DFT results

With transition-state theory on r²SCAN+rVV10, we obtain for the etch step (*Si)3SiCl + HCl(g) → (*Si)2SiCl2 + *SiH (HCl breaking the Si-Si back bond) on Si(111) with one Cl on each top Si atom (1.15 nm² surface cell) (remark: this method missed its lab check on barriers; other bonds change too) a log10 of the rate per empty site in s⁻¹ for gas-phase reactant at 1 Torr crossing the barrier at 25 °C of -44.4, a log10 of the rate per empty site in s⁻¹ for gas-phase reactant at 1 Torr crossing the barrier at 250 °C of -24.4, a log10 of the rate per empty site in s⁻¹ for gas-phase reactant at 1 Torr crossing the barrier at 600 °C of -13.6 and a log10 of the rate constant (s⁻¹) from the adsorbed state at 25 °C of -38.0.
Calculations on the reaction O-SiMe2(NMe2)* + N2O → O-SiMe(NMe2)(OMe)* + N2 (oxidant's insertion; following O-H* + SiMe2(NMe2)2 → O-SiMe2(NMe2)* + HNMe2; the grafted Si is bonded to one O of the surface) on α-cristobalite SiO2(101) with 4.9 single silanols per nm² (1.63 nm² cell) with transition-state theory on ωB97M-V//r²SCAN+rVV10 with a CCSD(T) cluster correction (remark: not checked against measurements) yield a base-10 logarithm of the per-site rate (s⁻¹, per free site) of barrier crossing from the gas at 1 Torr and 100 °C of -30.6, a base-10 logarithm of the per-site rate (s⁻¹, per free site) of barrier crossing from the gas at 1 Torr and 200 °C of -23.5, a base-10 logarithm of the per-site rate (s⁻¹, per free site) of barrier crossing from the gas at 1 Torr and 300 °C of -18.9, a base-10 logarithm of the per-site rate (s⁻¹, per free site) of barrier crossing from the gas at 1 Torr and 400 °C of -15.6, a log10 of the rate constant in s⁻¹ from the adsorbed state at 100 °C of -24.3 and a log10 of the rate constant in s⁻¹ from the adsorbed state at 200 °C of -16.6.
With transition-state theory on RPBE//r²SCAN+rVV10, we obtain for the reaction PH3(g) → PH2* + H* (dissociative adsorption) at the two atoms of one dimer (bare Ge and bare Ge) on bare Si(001)-2×1 surface (2.36 nm² surface cell) (remark: r2SCAN+rVV10 missed its lab check on barriers) a base-10 logarithm of the per-site rate (s⁻¹, per free site) of barrier crossing from the gas at 1 Torr and 400 °C of -1.0, a base-10 logarithm of the per-site rate (s⁻¹, per free site) of barrier crossing from the gas at 1 Torr and 600 °C of -0.2, a base-10 logarithm of the per-site rate (s⁻¹, per free site) of barrier crossing from the gas at 1 Torr and 800 °C of 0.4 and a base-10 logarithm of the per-site rate (s⁻¹, per free site) of barrier crossing from the gas at 1 Torr and 1000 °C of 0.8.